DFT results

We ran HSE06-D3(BJ)//r2SCAN+rVV10 on MoO2Cl2 adsorbed on a full inhibitor layer of pivalic acid (bound by tBuCOOH + OH* → C5H9O2* + H2O; 2.8 per nm²), less one molecule per cell, on amorphous SiO2 film surface with an areal OH density of 4.1/nm² (surface cell area 1.45 nm²) (remark: not checked against measurements; one patch of a glass that a learned potential made; the slab has a lower form) and found that its molecular ΔE_ads (negative for binding) is -0.81 eV.